Calculated properties

According to r²SCAN+rVV10, C7H6ClN5Zn [Cc] has a nearest-neighbour bond length d(C–H) of 1.08 angstrom, a N–N nearest-neighbor distance of 1.29 angstrom, a nearest-neighbour bond length d(C–N) of 1.33 angstrom, a C–C nearest-neighbor distance of 1.38 angstrom, a nearest-neighbour bond length d(Zn–N) of 1.99 angstrom and a nearest-neighbour bond length d(Zn–Cl) of 2.20 angstrom.
At the r2SCAN level, AgTe2F11 [Ima2] shows a nearest-neighbour bond length d(Te–F) of 1.83 angstrom and a nearest-neighbour bond length d(Ag–F) of 2.37 angstrom.
At the r²SCAN+rVV10 level, ZrTl4S4 [P-1] shows a nearest-neighbour bond length d(Zr–S) of 2.52 angstrom and a nearest-neighbour bond length d(Tl–S) of 2.84 angstrom.
At the r2SCAN level, RuCoMg2As2 [Ibam] shows a nearest-neighbour bond length d(Co–As) of 2.41 angstrom, a nearest-neighbour bond length d(Ru–As) of 2.49 angstrom and a nearest-neighbour bond length d(Mg–As) of 2.71 angstrom.
At the r2SCAN level, AgCs2H3 [C2/c] shows a nearest-neighbour bond length d(Ag–H) of 1.79 angstrom and a nearest-neighbour bond length d(Cs–H) of 3.11 angstrom.
According to r2SCAN, Fe2WV3 [Cmmm] has a nearest-neighbour bond length d(V–Fe) of 2.55 angstrom and a nearest-neighbour bond length d(V–W) of 2.58 angstrom.
According to r2SCAN, SrCa2MgAu4 [R-3m] has a nearest-neighbour bond length d(Mg–Au) of 2.76 angstrom, a nearest-neighbour bond length d(Ca–Au) of 2.95 angstrom and a nearest-neighbour bond length d(Sr–Au) of 3.25 angstrom.
At the r2SCAN level, Y2PdPtAl4 [Amm2] shows a nearest-neighbour bond length d(Pd–Al) of 2.56 angstrom, a nearest-neighbour bond length d(Pt–Al) of 2.56 angstrom, a nearest-neighbour bond length d(Y–Pd) of 2.90 angstrom and a nearest-neighbour bond length d(Y–Pt) of 2.90 angstrom.
At the r2SCAN level, Fe5Si [C2/m] shows a Fe–Fe nearest-neighbor distance of 2.43 angstrom and a nearest-neighbour bond length d(Fe–Si) of 2.47 angstrom.
At the r2SCAN level, Al4Ni15Ge [P4/mmm] shows a nearest-neighbour bond length d(Ni–Al) of 2.49 angstrom, a nearest-neighbour bond length d(Ni–Ge) of 2.49 angstrom and a Ni–Ni nearest-neighbor distance of 2.49 angstrom.
At the r2SCAN level, Au2Sr2Ba5 [P-3m1] shows a nearest-neighbour bond length d(Ba–Au) of 3.25 angstrom and a nearest-neighbour bond length d(Ba–Sr) of 4.45 angstrom.
According to r2SCAN, RaHfAs2O8 [C2/m] has a nearest-neighbour bond length d(As–O) of 1.66 angstrom, a nearest-neighbour bond length d(Hf–O) of 2.03 angstrom and a nearest-neighbour bond length d(Ra–O) of 2.88 angstrom.